gaseous Zn(OSiMe3), name: (trimethylsiloxo)zinc | ωB97X-D3(BJ) | vibrational zero-point energy: 3.135 eV
gaseous BH2(NHMe), name: (methylamino)borane | ωB97X-D3(BJ) | vibrational zero-point energy: 2.099 eV